Simulation summary

r2SCAN+U predicts that cubic Rb$_2$InHfV$_3$O$_{12}$ (space group P2$_1$3) has a calculated least direct gap of 3.70 eV.
DD-r2SCANH with spin-orbit coupling predicts that tetragonal Be$_2$GeS$_4$ (space group P$\bar{4}$2m) has an excess of the least direct gap over the band gap by DD-r2SCANH of 0.00 eV.